Simulation summary

ScTaFe4 [F-43m], neutral Ta vacancy, 24-atom cell, from the pure elements by MACE-MPA-0 (machine-learned potential) => E_f 2.5 eV
LuAlB₂O₆ [R3̄, rhombohedral], Zn_Al, 1 out of 4 by vdW-DF2 => total spin moment per cell 0.999 μ_B, maximum spin magnetic moment on a single atom 0.106 μ_B
MnNiF6 [R-3] by MACE-MPA-0 (machine-learned potential) => G_H 42.24 GPa, isotropic Young's modulus in the Voigt–Reuss–Hill (VRH) scheme 89.05 GPa, single-crystal elastic constant C11 78.00 GPa, single-crystal elastic constant C12 -17.21 GPa, single-crystal elastic constant C13 25.40 GPa, single-crystal elastic constant C33 105.2 GPa
TaAuZn₂ [Cmmm, orthorhombic] by BEEF-vdW => density of states within about 0.4 eV of the Fermi energy 0.394 states/eV per atom
TaNb3S8 [R3m] by optPBE-vdW => formation energy from the elements -1.2 eV per atom
Zr₃TaSe₈ [C2/m, monoclinic], sheet, number of layers: 2 by HSE06+D3(BJ) => calculated E_gap 0.0 eV
BeHgZn₃Te₅ [Imm2, orthorhombic], (100) facet, 4.3 Å slab by r2SCAN meta-GGA => nearest-neighbor distance averaged over all atoms 2.531 Å, slab thickness d between the centres of the outermost atoms 3.125 Å, shortest interatomic distance 2.349 Å
SrAuP [Cmc21], (100) surface, 12.0 Å film by HSE12s => E_vac − E_CBM 3.5 eV
Pb₅STe₄ [C2/m, monoclinic], (100) facet, 12.9 Å slab by DFT (PBEsol) => surface energy per unit area 0.4 J/m²
TiNbMo6 [Amm2], neutral Mo vacancy (site 4 of 4), 32-atom cell by OFR2 => density of states within about 0.4 eV of the Fermi energy 0.742 states/eV per atom
LaPd2Ga [P63/mmc] by DFT (PBEsol) => formation energy from the elements -0.8 eV per atom
Li₂SeI₆ [R3̄, rhombohedral], sheet, number of layers: 3 by rVV10 => E_vac − E_CBM 5.0 eV
Hf₅NbFe₄ [P4/mmm, tetragonal], (110) facet, 4.4 Å slab by PET-OMat-S (machine-learned potential) => surface energy per unit area 1.8 J/m²
NbIr [P2₁/m, monoclinic], (001) facet, 9.8 Å slab by DFT (PBEsol) => density of states within about 0.2 eV of the Fermi energy 0.806 states/eV per atom
Sc₃RhCu₂ [P3̄m1, trigonal], (101̄0) facet, 11.8 Å slab by vdW-DF3-opt2 => work function φ 3.6 eV
Ni₄CuSe₈ [F4̄3m, cubic] by SevenNet-0 (machine-learned potential) => atomic volume 20 Å^3/atom
Ir₂Pd₃ [R3̄m, rhombohedral] by MGGAC => density of states within about 0.2 eV of the Fermi energy 1.234 states/eV per atom
Rh₃Sn [P6₃/mmc, hexagonal], (101̄0) facet, 9.6 Å slab by r2SCAN meta-GGA => nearest-neighbor distance averaged over all atoms 2.682 Å, slab thickness d between the centres of the outermost atoms 8.023 Å, shortest interatomic distance 2.614 Å
Ca₂Ir₂InSn₃ [Cm, monoclinic] by PET-OMat-S (machine-learned potential) => lowest zone-centre optic mode frequency (negative when imaginary) 69.23 1/cm
Ga₁₃Pb₂Al₁₀N₂₅ [P1, triclinic], close dopant pair by r²SCAN+rVV10 => E_int of the pair (< 0 for attraction) -0.335 eV
V2AlC MAX phase [P63/mmc], S substituting for C, 1 in 8 by r2SCAN meta-GGA => density of states within about 0.4 eV of the Fermi energy 0.580 states/eV per atom
Sc₃Ga [Pm3̄m, cubic] by HSE06 hybrid DFT => density of states within about 0.2 eV of the Fermi energy 1.290 states/eV per atom, ⟨v_F⟩ 2.905 10⁵ m/s
Mn5Co [Cmmm] by LDA+SOC => net spin moment 0.0 μB/atom
BeAs₂ [C2/c, monoclinic], Sb_As (site 2 of 5), 1 out of 16 by HSE06 hybrid DFT => calculated largest gap near E_F 0.979 eV, calculated HOMO-LUMO gap 0.979 eV